cubic diamond (C), interstitial argon atom (Ar_i), N_defect = 1E+20 cm-3, zero defect charge; HSE06 (partly with r²SCAN force constants) + T-matrix and Boltzmann transport (remark: the same calculation in r2SCAN missed its lab check; from a small supercell, whose images affect the defect strongly); reduction of the lattice thermal conductivity at 300 K 74 %; added thermal resistivity at 300 K 1.1 m K/kW
c-BN, interstitial iron atom (Fe_i), defect charge +1, spin moment 1 μB, 1×10²⁰ defects per cm³, phonon-electron scattering not included; HSE06 (partly with r²SCAN force constants) + T-matrix and Boltzmann transport (remark: the same calculation in r2SCAN missed its lab check on dopants that give free carriers; the defect's scattering is probably a little low; leaves out scattering by the defect's spin or reorientation; from a small supercell, whose images affect the defect strongly; rough, as a distortion around the defect is nearly unstable); reduction of the lattice thermal conductivity at 300 K 78 %; added thermal resistivity at 300 K 3.9 m K/kW
diamond cubic Si, substitutional manganese atom (Mn_Si), q = +1, S = 2/2, without phonon–carrier scattering, n_def = 1×10²⁰ cm⁻³; PBEsol (partly with r²SCAN force constants) + T-matrix and Boltzmann transport (remark: the same calculation in r2SCAN missed its lab check on dopants that give free carriers; leaves out scattering by the defect's spin or reorientation; from a small supercell, whose images affect the defect strongly; sensitive to a small gap between the defect's levels); reduction of the lattice thermal conductivity at 300 K 50 %; added thermal resistivity at 300 K 7.6 m K/kW
wurtzite ZnO [P63mc, no. 186], interstitial nickel atom (Ni_i), defect conc. 1E20/cm3, q = +2, 2 unpaired e⁻, directional avg., excl. free-carrier scattering; r²SCAN + T-matrix and Boltzmann transport (remark: this method missed its lab check on dopants that give free carriers; the defect's scattering is probably a little low; leaves out scattering by the defect's spin or reorientation); reduction of the lattice thermal conductivity at 300 K 40 %; added thermal resistivity at 300 K 14 m K/kW
3C-SiC [F-43m, no. 216], interstitial platinum atom (Pt_i), defect charge +2, concentration 1e20 cm⁻³, carrier-phonon scattering not included; PBEsol (partly with r²SCAN force constants) + T-matrix and Boltzmann transport (remark: the same calculation in r2SCAN missed its lab check on dopants that give free carriers; the defect's scattering is probably a little low; may not be converged in the phonon mesh; from a small supercell, whose images affect the defect strongly); reduction of the lattice thermal conductivity at 300 K 75 %; added thermal resistivity at 300 K 6.3 m K/kW
beta-Si3N4, aluminum atom occupying a silicon lattice site (Al_Si), neutral defect, S = 1/2, concentration 1 × 10²⁰ cm⁻³, directionally averaged; HSE06 (partly with r²SCAN force constants) + T-matrix and Boltzmann transport (remark: the same calculation in r2SCAN missed its lab check; leaves out scattering by the defect's spin or reorientation; this method makes the pure crystal's conductivity far too high; a defect's relative effect may be much too large); reduction of the lattice thermal conductivity at 300 K 40 %
wurtzite AlN [P63mc], Fe on Al's site, charge +2, 3 unpaired electrons, no free-carrier scattering, 1e20 defects/cm³, averaged over directions; r²SCAN + T-matrix and Boltzmann transport (remark: this method missed its lab check on dopants that give free carriers; the defect's scattering is probably a little low; leaves out scattering by the defect's spin or reorientation; rough, as its electronic state depends on the k-points; the force constants are rough); reduction of the lattice thermal conductivity at 300 K 65 %; added thermal resistivity at 300 K 5.4 m K/kW